Simulation summary

When a single Ne atom on free-standing single-layer 1H-WSe2 with a monovacancy in the upper Se plane (activated complex for permeation) is calculated with r2SCAN+rVV10 (remark: bonds of the sheet break open; new bonds form within the sheet), the guest z-position relative to the sheet's mid-plane, positive upward is -1.19 Å, the in-plane distance from the defect centre is 1.42 Å, the Bader charge q on the Ne atom is -0.10 e, the smallest separation between the guest neon and any tungsten atom of the host sheet is 2.52 Å, the smallest separation between the guest neon and any selenium atom of the host sheet is 2.44 Å and the average in-plane outward relaxation of the nearest W atoms away from the guest is 1.64 Å.
When single Se atom on free-standing 1L h-BN with a 5-7-7-5 Stone–Wales defect (site reached on arriving from below, the relaxed defect's two sides being inequivalent and one designated upper) is calculated with r2SCAN+rVV10 (remark: bonds of the sheet break open; the atom heals the defect), the guest z-position relative to the sheet's mid-plane, positive upward is -2.16 Å, the Bader charge q on the Se atom is -0.74 e, the atomic magnetic moment of Se, integrated over the PAW sphere is 0.00 μB, the smallest separation between the guest selenium and any boron atom of the host sheet is 1.99 Å, the maximal single-atom displacement in the host sheet is 0.84 Å and the M_tot (spin) is 0.00 μB.